Formula & Symmetry & Case & Method & Result \\
\hline
ordered Zr$_{0.75}$Ti$_{0.25}$N & R$\bar{3}$m & - & r2SCAN & formation energy -1.90 eV/atom \\
Ag2HgGeSe2S2 & C2 & Ge on S's site & r2SCAN+rVV10, against HSE06's band edges & defect's donor level, below the conduction-band bottom 0.85 eV; defect's deepest level, from the nearer band edge 0.23 eV; peak of the defect's emission 0.00 eV; defect's classical barrier to capture 0.03 eV \\
(104) Zn$_{3}$PdSc$_{4}$ surface & P4/mmm & - & r2SCAN & adsorption energy of whole H2S in r2SCAN -0.91 eV \\
Ga$_{7}$Sr$_{6}$O$_{16}$ & I$\bar{4}$3d & - & r2SCAN & formation energy -2.52 eV/atom \\
Cd$_{2}$Sr$_{2}$P$_{3}$ & C2/m & - & r2SCAN & energy of the cheapest swap of two unlike atoms 2.26 eV \\
ordered Hg$_{0.2}$Cd$_{0.8}$Te & I$\bar{4}$ & neutral vacancy on the Te sublattice, tellurium chemical potential at its upper limit & r2SCAN+rVV10 & formation energy 2.12 eV \\
BiIn$_{7}$Rb$_{2}$ & P$\bar{4}$m2 & - & r2SCAN+rVV10 & energy of the cheapest swap of two unlike atoms -0.21 eV \\
InSc$_{35}$Sb$_{18}$P$_{18}$ & P3m1 & - & r2SCAN & formation energy -1.34 eV/atom \\
ordered ZnSe$_{0.5}$S$_{0.5}$ & P$\bar{4}$m2 & - & HSE06 & calculated least direct gap 2.82 eV \\
Ba2SrTeO6 & R-3 & - & r2SCAN & density 6.12 g/cm³; energy above competing phases -45 meV/atom; cohesive energy 5.08 eV/atom \\
NbHfO4 & I41md & - & HSE06 & calculated band gap 1.50 eV \\
NbCrCa$_{2}$O$_{6}$ & P2$_{1}$/c & - & r2SCAN+U & volume 11.5 Å³/atom \\
LiSrN & P42/mmc & - & r2SCAN+rVV10 & bulk modulus 59 GPa \\
CaSb$_{2}$S$_{2}$F$_{4}$ & I4/mmm & - & HSE06 & calculated band gap 2.33 eV \\
Zn$_{2}$LaPN$_{4}$ & I$\bar{4}$2m & - & HSE06 & calculated least direct gap 3.75 eV \\
BaLa$_{2}$Te$_{5}$O$_{14}$ & C2/c & - & r2SCAN & formation energy -2.01 eV/atom \\